Simulation summary

Compound  Space group  Case  Theory  Remark  Result
Rh$_{2}$Si  Pnma  Rh randomly substituted for Si, concentration 19% on the silicon sublattice, 6.2 per 100 sites overall  PBEsol  the perfect host distorts too  typical nearest-neighbour Si–Si separation 3.34 Å; typical interatomic distance from silicon to the closest rhodium atom 2.41 Å; typical nearest-neighbour Rh–Rh separation 2.61 Å
dihafnium silicide  I4/mcm  Si randomly substituted for Hf, concentration 9% on the hafnium sublattice, 6.2 per 100 sites overall  PBEsol  -  typical nearest-neighbour Si–Si separation 2.53 Å; typical interatomic distance from silicon to the closest hafnium atom 2.73 Å; typical nearest-neighbour Hf–Hf separation 2.90 Å
platinum monosilicide  Pnma  Pt randomly substituted for Si, concentration 12% on the silicon sublattice, 6.0 per 100 sites overall  PBEsol  the perfect host distorts too; a cell changed shape, which a film might not allow  typical nearest-neighbour Si–Si separation 2.80 Å; typical interatomic distance from silicon to the closest platinum atom 2.39 Å; typical nearest-neighbour Pt–Pt separation 2.77 Å
Co  P63/mmc  randomly placed Si atoms on Co sites, 3.1 per 100 lattice sites, begun with parallel moments  PBEsol  -  typical nearest-neighbour Si–Si separation 3.71 Å; typical interatomic distance from silicon to the closest cobalt atom 2.44 Å; typical nearest-neighbour Co–Co separation 2.42 Å
Pt2Si  I4/mmm  antisite disorder, long-range order parameter 0.75, where 1 is ordered and 0 random  PBEsol  even the perfect host changes shape in PBEsol, so it may not keep this structure; the lattice partly rebuilt itself on relaxing; a cell changed shape, which a film might not allow  typical nearest-neighbour Si–Si separation 2.95 Å; typical interatomic distance from silicon to the closest platinum atom 2.37 Å; typical nearest-neighbour Pt–Pt separation 2.72 Å
rhodium monosilicide  Pnma  randomly distributed Si vacancies, concentration 12% on the silicon sublattice, 6.0 per 100 sites overall  PBEsol  a cell changed shape, which a film might not allow  typical nearest-neighbour Si–Si separation 2.65 Å; typical interatomic distance from silicon to the closest rhodium atom 2.37 Å; typical nearest-neighbour Rh–Rh separation 2.85 Å
pentamolybdenum trisilicide  I4/mcm  Mo randomly substituted for Si, concentration 17% on the silicon sublattice, 6.2 per 100 sites overall  PBEsol  -  typical nearest-neighbour Si–Si separation 3.30 Å; typical interatomic distance from silicon to the closest molybdenum atom 2.52 Å; typical nearest-neighbour Mo–Mo separation 2.64 Å
Cu  Fm-3m  randomly placed Si atoms on Cu sites, 2.9 per 100 lattice sites  PBEsol  -  typical nearest-neighbour Si–Si separation 3.94 Å; typical interatomic distance from silicon to the closest copper atom 2.49 Å; typical nearest-neighbour Cu–Cu separation 2.51 Å
dinickel silicide  Pnma  randomly distributed Ni vacancies, concentration 5% on the nickel sublattice, 3.1 per 100 sites overall  PBEsol  -  typical nearest-neighbour Si–Si separation 3.08 Å; typical interatomic distance from silicon to the closest nickel atom 2.28 Å; typical nearest-neighbour Ni–Ni separation 2.51 Å